DFT results

According to revPBE, the (110) surface of Ti2HgSn (Pmmm) (9.7 Å film) (remark: doubtful: it includes the strain energy of another functional's geometry) has a surface energy per unit area of 0.8 J m-2.
At the GGA-PBEsol level, Rb₂AgSb (Cmcm) shows a bulk elastic modulus of 17 GPa.
At the WC level, MoRuNi (C2/m) shows a calculated energy band gap of 0.0 eV.
According to PET-OMat-S (machine-learned potential), a sheet of AlVSe4 (P2/m) (1 layer) (remark: doubtful: it includes the strain energy of another functional's geometry) has an E_f of -0.6 eV atom⁻¹.
At the MACE-MPA-0 (machine-learned potential) level, a neutral Te vacancy (site 6 of 6) in CdHg3Zn2Te6 (P3m1) (36-atom cell, from the pure elements) shows a formation energy of 1.0 eV.
At the WC level, a substitutional Cl impurity at the O site (site 3 of 6) in WMoO₆ (Pc) (8.33% Cl-doped) (remark: doubtful: the moment doesn't fit the electron count, so bands are partly filled on this k-mesh) shows a net magnetic moment of the simulation cell (spin only) of 0.518 Bohr magnetons and a largest single-site spin moment (m_max) of 0.245 Bohr magnetons.
As measured, Al0.5In0.5N (alloy, wurtzite, P63mc) has an optical gap of 2.56 eV (film, sputtered on sapphire, degenerate n-type 10^20-10^21 cm-3, Burstein-Moss shifted). According to HSE06@PBE, InAlN₂ (P3m1) has a calculated minimum vertical band gap of 2.075 eV.
At the GGA-PBEsol level, PbGeCSi(112̄0) (R3m) (d_slab = 5.7 Å) shows a nearest-neighbor distance averaged over all atoms of 2.074 Å, a vertical distance between the film's topmost and bottommost nuclei of 4.662 Å and a shortest nearest-neighbor distance of 1.761 Å.
According to r2SCAN meta-GGA, ScIn₂Al₃Mg₃O₁₂ (Cm) has an E_f of -2.9 eV atom⁻¹.
According to GGA-PBEsol, Zn₅S₃Se₂(112̄0) (R3m) (d_slab = 7.7 Å) has a nearest-neighbor distance averaged over all atoms of 2.293 Å, a vertical distance between the film's topmost and bottommost nuclei of 6.345 Å and a shortest nearest-neighbor distance of 2.240 Å.
At the PET-OMat-S (machine-learned potential) level, C49 ZrSi₂(001) (d_slab = 5.5 Å) shows a surface energy per unit area of 1.6 J m-2.
At the r2SCAN meta-GGA level, o-ZrRuP shows a DOS near EF (about ±0.4 eV) of 0.510 states/eV per atom.
At the r2SCAN meta-GGA level, the (100) surface of Ga2AlNAs2 (I-4m2) (7.6 Å film) (remark: doubtful: it includes the strain energy of another functional's geometry) shows a surface energy per unit area of 0.6 J m-2.
According to GGA-PBEsol, MgZn₂S₃ (P3m1) has a calculated largest spacing between adjacent energy levels near the Fermi level of 2.258 eV and a calculated HOMO-LUMO energy gap ΔEHL of 2.258 eV.
According to GGA-PBE, NaLi₃I₄ (Pm3̄m) has an average volume per atom of 30 A^3/atom.
At the RPBE level, NbTaSi₂(010) (Amm2) (d_slab = 4.9 Å) shows a DOS near EF (about ±0.2 eV) of 0.708 states/eV per atom.
At the r2SCAN meta-GGA level, Ti₂SiGe(110) (P2/m) (d_slab = 6.8 Å) shows an electron work function of 4.3 eV.
At the GGA-PBEsol level, MnSn₂(101) (I4/mcm) (d_slab = 8.2 Å) shows a magnetization M of 0.8 μ_B/atom.
At the optB88-vdW level, SnGeSe₄ (P2/m) shows an average volume per atom of 25 A^3/atom.
At the GGA-PBEsol level, the (11-20) surface of InAl4P5 (R3m) (7.8 Å film) shows an ionization energy of 5.7 eV.
According to PET-OMat-S+D3(BJ) (machine-learned potential), AlInGa₄Se₃S₃ (Cm) has an E_f of -0.6 eV atom⁻¹.
At the GGA-PBEsol level, SbBN₂(112̄0) (R3m) (d_slab = 8.6 Å) (remark: doubtful: the cells may differ in a second way, such as a distortion that only some of them made, so their differences needn't come from the stated change) shows an ionization energy of 4.6 eV.
According to GGA-PBE, HfZr(112̄0) (P6̄m2) (d_slab = 7.9 Å) (remark: doubtful: it includes the strain energy of another functional's geometry) has a surface energy per unit area of 1.7 J m-2.
According to r²SCAN+rVV10+SOC, NaAuPb(110) (Fmmm) (d_slab = 9.8 Å) (remark: doubtful: it includes the strain energy of another functional's geometry) has a surface energy per unit area of 0.6 J m-2.
At the GGA-PBEsol level, a neutral vacancy on the Si sublattice (next to 3 C) in CSi₃ (R3m) (28 atoms per supercell) shows a mean outward relaxation of the nearest neighbours around the defect of 0.004 Å and a maximum host-atom displacement of 2.110 Å.
At the GGA-PBE level, a neutral S vacancy (4-fold site) in a sheet of NiGa2S4 (28-atom cell, from the pure elements) shows a formation energy of 1.4 eV.
At the PET-OMat-S (machine-learned potential) level, Ga₃PAsSb (P3m1) shows an average volume per atom of 25 A^3/atom.
At the GGA-PBEsol level, Hf₂Ta₃(100) (C2/m) (d_slab = 13.8 Å) (remark: doubtful: it includes the strain energy of another functional's geometry) shows a surface energy per unit area of 2.1 J m-2.
According to PBE+D3(BJ), Cl substituting for S (next to 3 Ta) in TaMoS4 (P-6m2) (under -1% of biaxial strain in the (0001) plane, 25% Cl) has a unit-cell parameter a of 3.194 Å, a cell length c of 12.26 Å, a mean dopant–neighbour distance over the 3 closest atoms of 2.516 Å and a ΔV_atom/V_atom of 1.921 %.
Experimentally, GaSb (F-43m) has a density of 5.619 g/cm³ (single crystal, 293 K). At the GGA-PBEsol level, 2H-GaSb shows a unit-cell parameter a of 4.299 Å, a cell length c of 7.086 Å, a ρ of 5.606 g/cc, a nearest-neighbor distance averaged over all atoms of 2.638 Å and a shortest nearest-neighbor distance of 2.638 Å.
According to GGA-PBE, the (0001) surface of dhcp Pd (P63/mmc) (11.3 Å film) has a DOS near EF (about ±0.2 eV) of 2.190 states/eV per atom.
At the DFT-LDA level, Mg₆SeS₂Te₃ (P6̄2m) (remark: doubtful: it includes the strain energy of another functional's geometry) shows a mixing enthalpy with respect to P6̄m2 Mg₂STe and P6̄m2 Mg₂SeTe of -0.087 meV/atom.